First-principles data

SnGe2SeTe2(0 1 0) slab (Cm), thickness t = 10.4 Å; DFT (PBEsol); electron affinity 4.20 eV
NiCr2O4 (Fd-3m), neutral Cr-on-Ni antisite, 28-atom cell, from the pure elements; DFT (r2SCAN) (remark: doubtful: the cells may differ in a second way, such as a distortion that only some of them made, so their differences needn't come from the stated change); formation energy -1.71 eV
dicalcium cuprate (Ca2CuO3) (Immm), (0 0 1) facet, thickness t = 18.1 Å; LDA+U; work function 3.27 eV
Ga3AsSb2 (I-4m2), Se substituting for As, 20% Se; DFT (PBEsol); lattice constant a 4.247 Å; lattice constant c 17.86 Å; mean distance from the doped site to its 4 nearest neighbours 2.616 Å; change in volume per atom 1.240 %
ordered Hf0.5Zr0.5O2 (P2_1); DFT (PBE); calculated smallest direct gap 3.821 eV
t-hafnia(1 0 0) slab, thickness t = 3.5 Å; DFT (PBE); electron affinity 2.37 eV [expt.: HfO2 (phase not stated): electron affinity 2.5 eV]
RuCoSi2(1 0 0) slab (P2_1), thickness t = 4.6 Å; DFT (PBEsol); density of states within about 0.2 eV of the Fermi level 0.936 states/eV per atom
ordered HfGe0.5Si0.5O4 (I-4); DFT (PBEsol); bulk modulus 246 GPa
hexagonal silver(I) oxide, Ag-site Cd, on 1 of 18 sublattice sites; DFT (r2SCAN); substitution energy -1.58 eV
PtSeTe(11-20) slab (P3m1), thickness t = 7.9 Å; DFT (PBEsol); density of states within about 0.2 eV of the Fermi level 0.667 states/eV per atom
ordered WS1.5Se0.5 (P2/m), 2D sheet, 2-layer slab; PBE+D3(BJ); electron affinity 4.13 eV
1T-tin(IV) selenide, Sn-site In, on 1 of 9 sublattice sites; DFT (LDA) (remark: doubtful); net spin moment of the cell 0.486 μB; largest spin moment on one atom 0.039 μB
Ta4NbC5 (C2/m), W substituting for Ta (site 2 of 2), 1 in 12; MACE-MPA-0 (machine-learned potential); substitution energy 1.50 eV
rubidium graphite (RbC8) (P6/mmm), (10-10) facet, thickness t = 8.5 Å; DFT (LDA); surface energy 3.12 J/m2
CdGeBr6 (R3), 2D sheet, 3-layer slab; DFT (LDA) (remark: doubtful); electron affinity 5.54 eV
beta-tin(IV) nitride (P6_3/m); r²SCANh; calculated widest gap near the Fermi level 1.238 eV; calculated gap between filled and empty levels 1.238 eV [expt.: Sn3N4 (γ, spinel, Fd-3m): band gap 1.6 eV (direct, approximate)]